First-principles data

Crystal & Space group & Method & Remark & E$_{form}$ [eV atom⁻¹] \\
\hline
ordered Sc$_{0.25}$Ga$_{0.25}$Al$_{0.5}$N & P4mm & LDA & doubtful: it includes the strain energy of another functional's geometry & -1.42 \\
AlYSi & Cmcm & WC & doubtful: it includes the strain energy of another functional's geometry & -0.71 \\